hydroxylated α-Al₂O₃(0001), with 15.3 bridging OH per nm², reaction O-Al(OMe)2* + H2O → O-Al(OH)(OMe)* + MeOH (co-reactant's ligand exchange; following O-H* + Al(OMe)3 → O-Al(OMe)2* + MeOH; the grafted Al is bonded to one O and two OH of the surface), periodic cell with a 1.37 nm² cross section / r²SCAN+rVV10 / energy of the slab's highest occupied state with respect to vacuum after reaction and desorption of any gaseous byproduct -5.64 eV / post-reaction slab LUMO (vs. vacuum, any volatile product removed) -0.81 eV / change in outward dipole moment per cell from the pre-reaction to the post-reaction surface (any gaseous product removed) 0.04 e Å
A-type La₂O₃, (Al_La–Hᵢ) defect complex, charge 0, spin 1/2, about C1 symmetry, nucleus: La with 7 O at 2.33 to 2.92 Å, 3.74 Å from the atom with the most spin / r²SCAN on HSE06 geometries (remark: this charge is never the stable one; the cell is far too small for this state; the isotropic part lacks core polarization) / ¹³⁹La isotropic hyperfine coupling constant 52.7 MHz / ¹³⁹La dipolar hyperfine term A_dip (A∥ = A_iso + 2A_dip) 5.07 MHz
a-InGaO (In:Ga = 1:5), O atom (bonded to 1 In and 2 Ga; 2.99 Å from the defect) at an O vacancy holding one H (charge +1; as H on metal; the missing O was bonded to 1 In and 2 Ga; nearest metals Ga at 1.8 Å, In at 2.3 Å, Ga at 3.0 Å, Ga at 3.6 Å and Ga at 3.7 Å) / r2SCAN (remark: not checked against measurements; a learned potential made the glass; includes a lasting rearrangement of the glass; without the cell's charged background, about 0.2 eV higher per unit of positive charge; with the core hole its sign may differ) / initial-state O 1s core-level binding energy shift relative to the O average in the defect-free film -0.11 eV / defect-induced initial-state shift in the O 1s binding energy of the same atom 0.06 eV
gaseous InCl3(CO), name: carbonyltrichloroindium / CCSD(T)//ωB97X-D3(BJ) (remark: not checked against measurements) / EA (adiabatic, anion made up of loosely associated fragments) 2.11 eV / anion vertical detachment energy (anion consists of loosely bound fragments) 3.47 eV
m-HfO₂, (Sc_Hf–Cuᵢ) defect complex, total magnetic moment 1 μB for q = -1 and 0 μB for q = -2 / DD-r²SCAN + one-dimensional multiphonon theory with HSE06 coupling (remark: one charge is never the lowest (negative U); such values missed their lab check badly, and real capture can be far faster) / electron trapping cross-section at 300 K, direct multiphonon mechanism, trap charge -1 before capture 2e-16 cm²
4H-SiC, (Be_Si–P_Si) defect complex, 4H polytype, charge -1, on the Si site with 4 C at 1.88 to 1.89 Å and the Si site with 4 C at 1.89 to 1.90 Å, atom: Be with 4 C at 1.87 to 1.97 Å, part of the defect / r²SCAN ΔSCF (remark: such values missed their lab check, which had only other elements; functionals differ on Be's initial-state shifts) / initial-state component of the Be 1s XPS chemical shift, referenced to beryllium substituting for silicon in the -2 charge state 0.47 eV / final-state relaxation contribution to the Be 1s BE shift (reference: Be on the Si sublattice at charge -2) 0.02 eV
β-Si₃N₄(0001) with 6.0 NH₂/nm² and 6.0 NH/nm², band of the bend of NH bonded to two Si (one mode per cell) at the reacting site before the step N-HfCl3* + N2H4 → N-HfCl2(NHNH2)* + HCl (earlier: HfCl4 binds at N-H and loses Cl as HCl), lateral cell size 1.5 nm² / r²SCAN+rVV10 (remark: not checked against measurements) / integrated IR absorption intensity per cell, polarised along the surface normal 5.9 km/mol
Ge-Si bond breaking by H2O in the water-solvated GeH₂(SiH₃)-SiH₃ cluster model of SiGe, neat H₂O, direct path not via an adduct, 2 added explicit H₂O / ωB97M-V/SMD//B3LYP-D4 (remark: this method missed its lab check) / electronic energy change on forming the reactant complex from the isolated reactants -19.8 kJ mol⁻¹ / electronic energy of the transition state relative to the separated reactants, Ge-O forms, Ge-Si breaks and H transfer 162.8 kJ mol⁻¹ / ΔE_elec of the product complex vs. separated reactants -7.3 kJ mol⁻¹